Crystal & Space group & System & Functional & Remark & Result \\
\hline
GeSb$_2$Se$_4$ & - & 2D form & HSEsol & doubtful & E$_{vac}$ − E$_{CBM}$ 4.89 eV \\
Fe$_3$K$_2$Cs$_2$O$_6$ & C2/m & - & r2SCAN & - & highest spin moment of any atom 3.550 Bohr magnetons \\
Bi$_4$NiCr$_3$ & P$\bar{3}$m1 & keeping the Cr$_3$NiSb$_4$ lattice & LDA & - & DOS near E$_F$ (about ±0.2 eV) 0.618 states/eV per atom; spin polarisation near the Fermi level 20.83 %; highest spin moment of any atom 3.484 Bohr magnetons \\
BiTiBaKO$_6$ & F$\bar{4}$3m & at p = 12 GPa & revPBE & - & CBM effective mass 0.35 m0 \\